First-principles data

## N (one atom) on suspended Stone-Wales-defective graphene, saddle-point configuration for penetration
r²SCAN+rVV10 results
remark: bonds of the sheet break open
separation from the middle plane of the host sheet: 0.82 Å
Bader effective charge of N: -1.08 e
local magnetic moment of N (PAW sphere): 0.15 Bohr magnetons
minimum interatomic distance d_min between guest nitrogen and the sheet's carbon: 1.38 Å
maximum displacement of the membrane atoms: 1.26 Å
host-sheet strain energy E_strain: 5.36 eV

## one Ar atom on free-standing monolayer 1H-WSe2 lacking two Se atoms, one from each face and as near each other as possible, saddle-point configuration for penetration
r²SCAN+rVV10 results
remark: bonds of the sheet break open; new bonds form within the sheet
separation from the middle plane of the host sheet: 0.93 Å
radial distance from the surface normal through the defect centre: 0.72 Å
Bader effective charge of Ar: -0.09 e
minimum interatomic distance d_min between guest argon and the sheet's tungsten: 2.64 Å
enlargement of the opening, measured as the mean in-plane movement of the guest's nearest neighbours away from it: 0.84 Å
maximum displacement of the membrane atoms: 1.78 Å

## lone F atom on free-standing monolayer h-BN with a four-atom defect hole consisting of one B site and its three neighbouring sites, at its landing site
r²SCAN+rVV10 results
remark: bonds of the sheet break open
separation from the middle plane of the host sheet: 1.34 Å
Bader effective charge of F: -0.87 e
local magnetic moment of F (PAW sphere): 0.04 Bohr magnetons
minimum interatomic distance d_min between guest fluorine and the sheet's boron: 1.37 Å
maximum displacement of the membrane atoms: 0.62 Å
total magnetization: 1 Bohr magnetons

## one Br atom on free-standing monolayer 1H-WSe2 lacking two Se atoms, one from each face and as near each other as possible, at its landing site
r²SCAN+rVV10 results
separation from the middle plane of the host sheet: 1.93 Å
Bader effective charge of Br: -0.43 e
local magnetic moment of Br (PAW sphere): 0.00 Bohr magnetons
minimum interatomic distance d_min between guest bromine and the sheet's tungsten: 2.57 Å
maximum displacement of the membrane atoms: 0.26 Å
total magnetization: 1 Bohr magnetons

## O (one atom) on suspended Stone-Wales-defective graphene, at its landing site
r²SCAN+rVV10 results
remark: bonds of the sheet break open
separation from the middle plane of the host sheet: 1.27 Å
Bader effective charge of O: -1.15 e
local magnetic moment of O (PAW sphere): 0.00 Bohr magnetons
minimum interatomic distance d_min between guest oxygen and the sheet's carbon: 1.38 Å
maximum displacement of the membrane atoms: 0.83 Å
total magnetization: 0.00 Bohr magnetons

## one Br atom on suspended graphene with a hexavacancy whose 6 rim carbons are each passivated by one H, saddle-point configuration for penetration
r²SCAN+rVV10 results
separation from the middle plane of the host sheet: 0.00 Å
Bader effective charge of Br: -0.45 e
local magnetic moment of Br (PAW sphere): 0.20 Bohr magnetons
minimum interatomic distance d_min between guest bromine and the sheet's hydrogen: 2.13 Å
maximum displacement of the membrane atoms: 1.24 Å
host-sheet strain energy E_strain: 1.05 eV

## one Ca atom on free-standing pristine monolayer 1H-MoSe2, where it lands
r²SCAN+rVV10 results
remark: this method missed its lab check
magnitude of z relative to the sheet midplane: 3.70 Å

## isolated Re atom on free-standing monolayer 1H-MoS2 with one ring bounded by three vacant S columns, at the highest point of the minimum-energy path through the sheet
r²SCAN+rVV10 results
magnitude of z relative to the sheet midplane: 0.03 Å
QB(Re): 0.05 e
site-projected moment of Re (Hirshfeld scheme): 0.05 Bohr magnetons
total magnetisation: 1 Bohr magnetons
minimum Re–S separation: 2.28 Å
minimum Re–Mo separation: 2.44 Å

## single Pt atom on unsupported pristine trigonal-prismatic (1H) monolayer WSe2 at 4% equibiaxial tensile strain, at its adsorption site
r²SCAN+rVV10 results
remark: this method missed its lab check
magnitude of z relative to the sheet midplane: 2.68 Å

## one Se atom on free-standing monolayer h-BN with a four-atom hole (one N and its three neighbours), where it lands
r²SCAN+rVV10 results
remark: bonds of the sheet break open
separation from the middle plane of the host sheet: 0.20 Å
Bader effective charge of Se: 1.23 e
local magnetic moment of Se (PAW sphere): 0.33 Bohr magnetons
minimum interatomic distance d_min between guest selenium and the sheet's nitrogen: 1.78 Å
maximum displacement of the membrane atoms: 0.56 Å
total magnetization: 0.00 Bohr magnetons

## Nb single atom on defective free-standing 1H-WS2 monolayer with a seven-atom vacancy (1 W + its 6 S neighbours), at its adsorption site
r²SCAN+rVV10 results
remark: this method missed its lab check
magnitude of z relative to the sheet midplane: 0.59 Å

## one phosphorus atom on free-standing monolayer hexagonal BN with a B monovacancy whose 3 surrounding atoms are replaced by O, at its landing site
r²SCAN+rVV10 results
separation from the middle plane of the host sheet: 3.06 Å
Bader effective charge of P: 0.01 e
local magnetic moment of P (PAW sphere): 1.23 Bohr magnetons
minimum interatomic distance d_min between guest phosphorus and the sheet's oxygen: 3.40 Å
minimum interatomic distance d_min between guest phosphorus and the sheet's boron: 3.83 Å
maximum displacement of the membrane atoms: 0.06 Å

## single Ne atom on a pristine freestanding 1H-MoTe2 monolayer, at the bottom of its well within the hole
r²SCAN+rVV10 results
separation from the middle plane of the host sheet: 0.00 Å
Bader effective charge of Ne: -0.15 e
minimum interatomic distance d_min between guest neon and the sheet's molybdenum: 2.26 Å
enlargement of the opening, measured as the mean in-plane movement of the guest's nearest neighbours away from it: 0.27 Å
maximum displacement of the membrane atoms: 0.28 Å
total magnetization: 0.00 Bohr magnetons

## one Bi adatom on free-standing monolayer 1H-MoS2 with one Mo replaced by Re, at its energetically most favourable site
r²SCAN+rVV10 results
magnitude of z relative to the sheet midplane: 3.98 Å
QB(Bi): 0.25 e
site-projected moment of Bi (Hirshfeld scheme): 0.00 Bohr magnetons
total magnetisation: 0.0 Bohr magnetons
minimum Bi–S separation: 2.41 Å